Calculated properties

PBEsol predicts that GeLaPRu2 in I4mm has an atomic volume of 17.4 Å³ per atom. r2SCAN predicts that the (001) face of NiTa in P4/nmm (5.8 Å thick film) has a surface energy of 3.71 J/m^2. N12 predicts that the (010) face of Ge2Ni2Pd4Si in Amm2 (10.9 Å thick film) (remark: doubtful: it includes the strain energy of another functional's geometry) has a surface energy of 1.76 J/m^2. PBEsol predicts that the (100) face of Cu2NiSi in I-4m2 (5.4 Å thick film) (remark: doubtful) has an electronic DOS in a window of about ±0.2 eV centered on the Fermi energy of 0.520 states/eV per atom. PET-MAD-S 1.6 (machine-learned potential) gives NbPd in C2/m an incompressibility of 178 GPa. GAM predicts that the (10-10) face of Ga3N2P in P31m (15.3 Å thick film) (remark: doubtful: it includes the strain energy of another functional's geometry) has a surface energy of 0.35 J/m^2. r2SCAN+D3(BJ) gives a neutral missing Sn atom (site 2 of 2) in PtS10Sn4 in P-3m1 (supercell size: 45 atoms) a mean radial displacement of the defect's first coordination shell (positive outward) of -0.242 Å and a largest displacement of a host atom of 1.931 Å. PBEsol gives the (100) face of BiIn5Mg2 in Pbam (16.9 Å thick film) a theoretical electronic band gap of 0.00 eV. SevenNet-0 (machine-learned potential) gives a substitutional Mn impurity at the Rh site (site 1 of 2) in IrRh3 in I4/mmm (site fraction 1/24) a ΔE_sub of 0.05 eV. HSE06 predicts that a (001) thin film of Nb8Pd (t_film ≈ 14 Å, surface ∥ parent {110}_cubic) has a theoretical electronic band gap of 0.00 eV. OFR2 gives CrGaIrRu in F-43m (remark: not the ground state) an electronic DOS in a window of about ±0.2 eV centered on the Fermi energy of 0.130 states/eV per atom, a spin polarization P close to the Fermi level of 69.85 % and a largest on-site spin moment of 2.136 μB. LDA gives a 2D form of HITeZr in R3m (1-layer-thick film) a hole effective mass (harmonic mean over directions) of 0.711 m0.